Simulation summary

F<sub>2</sub>MoO<sub>4</sub>Ti (No. 1) | r2SCAN+rVV10 | ρ 4.03 g/cc | decomposition energy ΔE<sub>d</sub> (compound minus competing phases) 25 meV atom⁻¹ | cohesive energy E<sub>c</sub> 5.83 eV per atom
ScIr2 (Cmmm) | r²SCAN | net spin moment 0.00 μB/atom
IrO<sub>5</sub>Sr<sub>3</sub> (No. 58) | r²SCAN | computed E<sub>g</sub> (direct) 0.35 eV
Mn<sub>3</sub>Nb<sub>2</sub>Si(10-13) slab (No. 194) | r²SCAN | surface energy σ 2.52 J m⁻²